According to rev-vdW-DF2, Al(C2H5)3F(ads) on RuAl(100) with Al termination (remark: some starts fell apart, so it may be short-lived) has a minimum adsorbate–surface F–Al distance of 1.83 Å, a longest Al-C bond length in the adsorbate of 2.03 Å, a maximum C–C bond distance in the adsorbate of 1.54 Å and an Al–F bond length in the adsorbate of 1.87 Å.